Simulation summary

PBEsol predicts that BaIn5Ir2 (Immm) has a lowest zone-center optical phonon frequency (negative if imaginary) of 42.98 cm⁻¹.
rVV10 predicts that ordered Hf0.75Ti0.25S0.75Se1.25 (Pm) has a lowest zone-center optical phonon frequency (negative if imaginary) of -142.3 cm⁻¹.
EAM (force field) predicts that CoMoTaTi (F-43m) has a lowest zone-center optical phonon frequency (negative if imaginary) of 156.3 cm⁻¹.
rVV10 gives Zr4S7Se (Cm) a lowest zone-center optical phonon frequency (negative if imaginary) of 61.28 cm⁻¹.
PET-OMAD-S (machine-learned potential) gives La2PdGe2 (C2/m) a lowest zone-center optical phonon frequency (negative if imaginary) of 49.26 cm⁻¹.
PBEsol gives MgPbS3Sn (P3m1) a lowest zone-center optical phonon frequency (negative if imaginary) of 55.59 cm⁻¹.
SevenNet-l3i5 (machine-learned potential) predicts that ordered Sr0.5Ca2.5Mg2 (P4/mmm) has a lowest zone-center optical phonon frequency (negative if imaginary) of 38.97 cm⁻¹.
SevenNet-l3i5 (machine-learned potential) predicts that Cu2InPd3 (Cmmm) (remark: doubtful: it relaxed to a cell whose proportions differ from the given one's by over 8%) has a lowest zone-center optical phonon frequency (negative if imaginary) of 44.09 cm⁻¹.
PBEsol predicts that BaBi3Ti (P63/mmc) has a lowest zone-center optical phonon frequency (negative if imaginary) of 36.49 cm⁻¹.
rVV10 predicts that PdSe3Sn (P21/m) has a lowest zone-center optical phonon frequency (negative if imaginary) of 44.55 cm⁻¹.
MACE-MPA-0 (machine-learned potential) gives IrO4Rb4 (I4/m) (remark: not the ground state) a lowest zone-center optical phonon frequency (negative if imaginary) of 68.25 cm⁻¹.
PET-OMAD-S (machine-learned potential) predicts that Mo13V2 (P-1) has a lowest zone-center optical phonon frequency (negative if imaginary) of 147.9 cm⁻¹.
PBEsol gives GePdTi (P63mc) a lowest zone-center optical phonon frequency (negative if imaginary) of 94.72 cm⁻¹.
PBEsol predicts that Au2Cu3InSn6 (R-3) has a lowest zone-center optical phonon frequency (negative if imaginary) of 49.43 cm⁻¹.
PBEsol gives Al2Pd7Sr3 (R-3m) a lowest zone-center optical phonon frequency (negative if imaginary) of 72.43 cm⁻¹.
PBEsol gives CoRhF6 (R-3) a lowest zone-center optical phonon frequency (negative if imaginary) of 136.5 cm⁻¹.
SevenNet-0 (machine-learned potential) predicts that K2HF (R-3m) has a lowest zone-center optical phonon frequency (negative if imaginary) of 91.99 cm⁻¹.
PET-OMAD-S+D3(BJ) (machine-learned potential) predicts that ZrS2IBr (P-1) has a lowest zone-center optical phonon frequency (negative if imaginary) of 58.49 cm⁻¹.
PBEsol gives Cr2Mg2O7 (C2/m) a lowest zone-center optical phonon frequency (negative if imaginary) of 121.9 cm⁻¹.
PBEsol gives Ti2Cu3Si (P63/mmc) a lowest zone-center optical phonon frequency (negative if imaginary) of 111.0 cm⁻¹.
PBEsol gives FeGaHfRu (F-43m) a lowest zone-center optical phonon frequency (negative if imaginary) of 180.6 cm⁻¹.
PET-OMat-S (machine-learned potential) gives GaTe5Y6 (C2/m) a lowest zone-center optical phonon frequency (negative if imaginary) of 48.61 cm⁻¹.
PBEsol predicts that Br2Pb3S2 (C2/m) has a lowest zone-center optical phonon frequency (negative if imaginary) of 41.77 cm⁻¹.
MEAM (force field) gives AlPt5 (Cmmm) a lowest zone-center optical phonon frequency (negative if imaginary) of 105.8 cm⁻¹.